According to r²SCAN+rVV10, Cs3As2Cl9 (P-3m1) has a nearest-neighbour As–Cl distance of 2.34 Å and a nearest-neighbour Cs–Cl distance of 3.58 Å.
At the DFT (r2SCAN) level, AgPtIrO6 (P-31c) (at 300 K) (remark: metallic, and in good metals electrons carry most of the heat; the lattice part leaves out scattering by electrons, so may be too high) shows a κ$_L$,a of 13 W/(m·K), a κ$_{lat}$ (b axis) of 13 W/(m·K) and a c-axis phonon thermal conductivity k$_{ph}$ of 3.4 W/(m·K).
According to r²SCAN+rVV10, Cr3MoSe8 (Pm) (at 300 K) has a median phonon mean free path for heat conduction of 96 nm, a median group speed of heat-conducting phonon modes of 2.6 km/s and a median heat-carrier lifetime of 29 ps.
At the r²SCAN+rVV10 level, Ba2ZnAs2 (Ibam) (at 300 K) shows a frequency ω at which the normalized cumulative κ$_L$ reaches 50% of 34 cm⁻¹ and a frequency ω at which the normalized cumulative κ$_L$ reaches 90% of 92 cm⁻¹.
At the r²SCAN+U level, CrTmO$_4$ (I4$_1$22, no. 98) shows an average on-site force constant of Tm of 206 N/m, an average on-site force constant of Cr of 736 N/m and an average on-site force constant of O of 238 N/m.
According to DFT (r2SCAN), Zn$_5$TeSe$_4$ (I$\bar{4}$m2, no. 119) has a high-frequency relative permittivity of 6.75, an ionic dielectric constant ε$_{ion}$ of 3.06, an optical index n of 2.60, an optical birefringence of 0.007, an electronic zero-frequency reflectivity R(0) of 0.197 and an electronic contribution to the polarizability of 37.4 Å³ per formula unit.
According to r²SCAN+rVV10 and r²SCAN, ordered Mg$_{0.5}$Cd$_{0.5}$Te (P3m1, no. 156) has a maximum longitudinal piezoelectric modulus e of 0.20 C/m2, a largest longitudinal piezoelectric charge coefficient of 5.3 pC/N, a maximum shear piezoelectric coefficient d of 8.6 pC/N, a magnitude of the hydrostatic piezoelectric strain constant of 0.3 pC/N, a largest longitudinal open-circuit electric field per unit uniaxial stress of 66.5 mV m/N and a highest electromechanical coupling constant K² (thickness mode) of 0.7 %.
According to DFT (r2SCAN), RuGd$_3$O$_7$ (Cmc2$_1$, no. 36) has a root mean square displacement (RMSD) of O along the crystallographic a axis at 298 K of 0.091 Å, a b-axis RMS displacement of O at 298 K of 0.109 Å and a 298 K rms displacement ⟨u_c²⟩^(1/2) of oxygen atoms of 0.078 Å.
According to r²SCAN+U, VSnO$_4$ (Cmmm, no. 65) (T = 600 K) has a lattice thermal conductivity κ$_L$ of an individual 100 nm crystallite along the a axis of 8.0 W/(m·K), a lattice thermal conductivity along the b axis within a single 100 nm grain of 5.3 W/(m·K) and a lattice contribution to the thermal conductivity along c within one grain of size 100 nm of 10 W/(m·K).
According to HSE06 + SOC, electrons in Hg2CdS3 (Cmc21) has a Seebeck coefficient α for a doping density of 1e+18/cm³ at 900 K of -356 uV/K and a Seebeck coefficient α for a doping density of 1e+19/cm³ at 900 K of -176 uV/K.
At the DFT (r2SCAN) level, Fe$_2$BaOS$_2$ (Pmmn, no. 59) (T = 300 K) shows a cubic anharmonicity of the forces at classical thermal amplitudes as a percentage of the harmonic term of 24, a percent of heat-carrying phonon scattering due to four-phonon processes of 7 and a tunnelling contribution as a percentage of thermal conductivity of 3.
At the DFT (r2SCAN) level, IrLiNa$_2$O$_4$ (P2/m, no. 10) (T = 300 K) shows an upper cut-off frequency enclosing 50% of the integrated spectral thermal conductivity κ(ω) for 100 nm grains of 112 cm⁻¹ and an upper cut-off frequency enclosing 90% of the integrated spectral thermal conductivity κ(ω) for 100 nm grains of 415 cm⁻¹.